HSE gives Cr on the Zn site in ZnO (total spin moment of 2 μB in the +2 charge state and 3 μB in the +1 charge state) a (2+/+) thermodynamic transition level above the valence band edge of 1.48 eV and a (2+/+) thermodynamic transition level below the conduction band edge of 1.07 eV.

dielectric-dependent range-separated hybrid r2SCAN predicts that isolated Cs adatom on an unsupported hBN monolayer (remark: the electrons may not be bound; such values missed their lab check) has a (+/0) thermodynamic transition level above the valence band edge of 4.83 eV and a vacuum-aligned ε(+1/0) of -3.01 eV.

DD-RSH-CAM predicts that Br on O's site in tetragonal PbTiO3 (P4mm) (on the 1b site with 1 Ti neighbours at a mean 1.76 Å) (remark: this method missed its lab check) has a (+/0) thermodynamic transition level above the valence band edge of 2.40 eV and a (+/0) thermodynamic transition level below the conduction band edge of 1.46 eV.

G0W0@r2SCAN + r2SCAN relaxation energies gives Bi on the Ga site in GaP (remark: spin-orbit coupling matters here, and is left out; not converged with the cell's size; not checked against measurements) a (2+/+) thermodynamic transition level above the valence band edge of 0.48 eV and a (+/0) thermodynamic transition level above the valence band edge of 1.09 eV.

r2SCAN with HSE06 band edges predicts that Co on the Sn site in ordered inverse spinel SnZn2O4 (P4122, #91) (remark: less sure for a partly filled d or f shell; the host's gap may be too narrow; this method missed its lab check) has a (+/0) thermodynamic transition level above the valence band edge of 0.96 eV, a (+/0) thermodynamic transition level below the conduction band edge of 2.31 eV, a (0/−) thermodynamic transition level above the valence band edge of 1.99 eV and a (0/−) thermodynamic transition level below the conduction band edge of 1.28 eV.

r2SCAN with HSE06 band edges gives a Ni interstitial in Al7BN8 (Cm, #8) (chemically ordered alloy) (remark: a lower state may be missing; less sure for a partly filled d or f shell; a charge may not be stable; the carriers may be the host's own; the host's gap may be too narrow) a (−/2−) thermodynamic transition level above the valence band edge of 4.87 eV and a (−/2−) thermodynamic transition level below the conduction band edge of 0.22 eV.

HSE predicts that a defect pair of Fe on the Ga site and B on the Ga site in GaN (total spin moment of 4 μB in the +1 charge state and 5 μB in the 0 charge state) (remark: may be a broken-symmetry spin state) has a (+/0) thermodynamic transition level above the valence band edge of 0.25 eV and a (+/0) thermodynamic transition level below the conduction band edge of 2.96 eV.

r²SCAN gives a defect pair of Ti on the Si site and B on the Si site in β-Si3N4 (ground-state configuration in each charge state) (remark: not checked against measurements) a (0/−) thermodynamic transition level above the valence band edge of 0.32 eV, a pressure derivative of the (0/-1) level position above the valence-band maximum of 0 meV/GPa and a d[EC − ε(0/-1)]/dP of 14 meV/GPa.

HSE predicts that Ta on the In site in InP (ground-state configuration in each charge state) has a (2+/+) thermodynamic transition level above the valence band edge of 0.54 eV, a pressure derivative of the (+2/+1) level position above the valence-band maximum of -23 meV/GPa and a d[EC − ε(+2/+1)]/dP of 111 meV/GPa.

HSE gives a defect pair of a N vacancy defect and B on the Al site in AlN (total spin moment of 1 μB in the +2 charge state and 0 μB in the +1 charge state) a (2+/+) thermodynamic transition level above the valence band edge of 1.43 eV and a (2+/+) thermodynamic transition level below the conduction band edge of 4.17 eV.

HSE predicts that Nb on the Sb site in stibnite Sb2S3 (Pnma, #62) (substitutional on Wyckoff letter c (multiplicity 4), sulfur coordination number 5, mean neighbour distance 2.70 Å) (remark: less sure for a partly filled d or f shell; a charge may not be stable; the carriers may be the host's own) has a (2−/4−) thermodynamic transition level above the valence band edge of 1.64 eV and a (2−/4−) thermodynamic transition level below the conduction band edge of 0.20 eV.

HISS predicts that Be on Si's site next to Ti on Si's site in 4H-SiC (P63mc) (on the hexagonal site of Si and the quasi-cubic site of Si, net spin 2 μB at charge 0 and 1 μB at charge -1) (remark: the spin is unsure; this method missed its lab check) has a (0/−) thermodynamic transition level above the valence band edge of 0.58 eV and a (0/−) thermodynamic transition level below the conduction band edge of 3.10 eV.